Computed values

* monoclinic AgNaO<sub>4</sub>Sc<sub>2</sub>(010) surface in C2/m, 4.8 Å film: MACE-MPA-0+D3(BJ) (machine-learned potential) surface energy 1.7 J/m²